Calculated properties

According to r2SCAN, O-site vacancy in amorphous quaternary In–Ga–Zn–O, In:Ga:Zn = 2:3:1 (mean over O sites bonded to 2 Ga + 1 Zn) (remark: a learned potential made the glass; not checked against measurements) has a ΔE relative to the O-site average, q = +2 of 0.11 eV.

According to r2SCAN, interstitial H in amorphous In-Ga-Zn oxide (In:Ga:Zn = 1:1:4) (mean over O sites bonded to 3 In + 1 Zn) (remark: a learned potential made the glass; not checked against measurements) has a ΔE relative to the O-site average, q = +1 of 0.10 eV.

At the r2SCAN level, interstitial H in amorphous In-Ga oxide (In:Ga = 1:2) (mean over O sites bonded to 1 In + 2 Ga) (remark: a learned potential made the glass; not checked against measurements) shows a ΔE relative to the O-site average, q = +1 of 0.00 eV.

According to r2SCAN, interstitial H in amorphous In-Ga-Zn-O with an In:Ga:Zn atomic ratio of 1:2:1 (mean over O sites bonded to 1 In + 2 Ga) (remark: a learned potential made the glass; not checked against measurements) has a ΔE relative to the O-site average, q = +1 of 0.01 eV.

According to r2SCAN, O-site vacancy in amorphous quaternary In–Ga–Zn–O, In:Ga:Zn = 1:3:2 (mean over O sites bonded to 1 In + 1 Ga + 2 Zn) (remark: a learned potential made the glass; not checked against measurements) has a ΔE relative to the O-site average, q = +2 of 0.04 eV.

According to r2SCAN, interstitial H in amorphous In-Ga-Zn-O with an In:Ga:Zn atomic ratio of 4:2:3 (mean over O sites bonded to 2 Ga + 1 Zn) (remark: a learned potential made the glass; not checked against measurements) has a ΔE relative to the O-site average, q = +1 of -0.04 eV.

At the r2SCAN level, vacant O site in amorphous In–Ga oxide (In:Ga = 3:1) (mean over O sites bonded to 3 In) (remark: a learned potential made the glass; not checked against measurements) shows a ΔE relative to the O-site average, q = +2 of -0.13 eV.

According to r2SCAN, vacant O site in amorphous In–Zn oxide (In:Zn = 2:1) (mean over O sites bonded to 2 In + 1 Zn) (remark: a learned potential made the glass; not checked against measurements) has a ΔE relative to the O-site average, q = +2 of -0.25 eV.

According to r2SCAN, O-site vacancy in a low-density amorphous InGaZnO4 model (4.75 g/cm³) (mean over O sites bonded to 1 In + 1 Ga + 1 Zn) (remark: a learned potential made the glass; not checked against measurements) has a ΔE relative to the O-site average, q = +2 of 0.07 eV.

According to r2SCAN, O-site vacancy in amorphous quaternary In–Ga–Zn–O, In:Ga:Zn = 2:1:2 (mean over O sites bonded to 3 In + 1 Ga) (remark: a learned potential made the glass; not checked against measurements) has a ΔE relative to the O-site average, q = +2 of -0.10 eV.

According to r2SCAN, an O vacancy in amorphous In-Ga-Zn oxide (In:Ga:Zn = 5:1:6) (mean over O sites bonded to 1 In + 1 Ga + 1 Zn) (remark: a learned potential made the glass; not checked against measurements) has a ΔE relative to the O-site average, q = +2 of 0.09 eV.

At the r2SCAN level, O-site vacancy in amorphous quaternary In–Ga–Zn–O, In:Ga:Zn = 3:2:1 (mean over O sites bonded to 1 In + 1 Ga + 1 Zn) (remark: a learned potential made the glass; not checked against measurements) shows a ΔE relative to the O-site average, q = +2 of -0.05 eV.

According to r2SCAN, O-site vacancy in amorphous quaternary In–Ga–Zn–O, In:Ga:Zn = 4:1:1 (mean over O sites bonded to 4 In) (remark: a learned potential made the glass; not checked against measurements) has a ΔE relative to the O-site average, q = +2 of 0.12 eV.

According to r2SCAN, O-site vacancy in amorphous quaternary In–Ga–Zn–O, In:Ga:Zn = 1:3:6 (mean over O sites bonded to 3 Ga) (remark: a learned potential made the glass; not checked against measurements) has a ΔE relative to the O-site average, q = +2 of 0.03 eV.

According to r2SCAN, O-site vacancy in amorphous quaternary In–Ga–Zn–O, In:Ga:Zn = 2:1:3 (mean over O sites bonded to 2 In + 2 Zn) (remark: a learned potential made the glass; not checked against measurements) has a ΔE relative to the O-site average, q = +2 of -0.01 eV.

According to r2SCAN, O-site vacancy in amorphous quaternary In–Ga–Zn–O, In:Ga:Zn = 3:1:2 (mean over O sites bonded to 1 In + 2 Ga) (remark: a learned potential made the glass; not checked against measurements) has a ΔE relative to the O-site average, q = +2 of 0.31 eV.

At the r2SCAN level, interstitial H in amorphous In-Ga-Zn-O with an In:Ga:Zn atomic ratio of 1:4:1 (mean over O sites bonded to 4 Ga) (remark: a learned potential made the glass; not checked against measurements) shows a ΔE relative to the O-site average, q = +1 of 0.23 eV.

At the r2SCAN level, interstitial H in amorphous In-Ga-Zn oxide (In:Ga:Zn = 1:1:2) (mean over O sites bonded to 1 In + 2 Zn) (remark: a learned potential made the glass; not checked against measurements) shows a ΔE relative to the O-site average, q = +1 of -0.39 eV.

According to r2SCAN, an O vacancy in amorphous In-Ga-Zn oxide (In:Ga:Zn = 3:1:1) (mean over O sites bonded to 2 In + 1 Ga) (remark: a learned potential made the glass; not checked against measurements) has a ΔE relative to the O-site average, q = +2 of 0.19 eV.

At the r2SCAN level, an O vacancy in amorphous In-Ga-Zn oxide (In:Ga:Zn = 2:1:1) (mean over O sites bonded to 3 In) (remark: a learned potential made the glass; not checked against measurements) shows a ΔE relative to the O-site average, q = +2 of -0.14 eV.

According to r2SCAN, H at an interstitial site in amorphous Ga-Zn oxide (Ga:Zn = 5:1 at. ratio) (mean over O sites bonded to 4 Ga) (remark: a learned potential made the glass; not checked against measurements) has a ΔE relative to the O-site average, q = +1 of 0.32 eV.

According to r2SCAN, oxygen vacancy (V_O) in a-In2O3 (mean over O sites bonded to 3 In) (remark: a learned potential made the glass; not checked against measurements) has a ΔE relative to the O-site average, q = +2 of -0.12 eV.

According to r2SCAN, interstitial H in amorphous In-Ga-Zn oxide (In:Ga:Zn = 2:2:1) (mean over O sites bonded to 2 In + 1 Zn) (remark: a learned potential made the glass; not checked against measurements) has a ΔE relative to the O-site average, q = +1 of -0.46 eV.

According to r2SCAN, vacant O site in amorphous In–Zn oxide (In:Zn = 5:1) (mean over O sites bonded to 3 In) (remark: a learned potential made the glass; not checked against measurements) has a ΔE relative to the O-site average, q = +2 of -0.05 eV.